Computed values

Within HSE06 (partly with r2SCAN force constants) + T-matrix and Boltzmann transport, Co_Al in 2H-aluminum nitride (defect conc. 1E20/cm3, q = +1, 5 unpaired e⁻, directional avg., excl. free-carrier scattering) (remark: the same calculation in r2SCAN missed its lab check on dopants that give free carriers; the defect's scattering is probably a little low; leaves out scattering by the defect's spin or reorientation) is found to have a relative decrease in lattice thermal conductivity κL at 300 K of 44 % and an increase in inverse thermal conductivity at 300 K of 2.3 m K/kW.
Cu on C's site in 3C-SiC in F-43m (neutral, 3 unpaired electrons, 1e20 defects/cm³) was studied in r2SCAN + T-matrix and Boltzmann transport (remark: this method missed its lab check; leaves out scattering by the defect's spin or reorientation; may not be converged in the phonon mesh), where its relative decrease in lattice thermal conductivity κL at 300 K equals 58 % and its increase in inverse thermal conductivity at 300 K equals 2.7 m K/kW.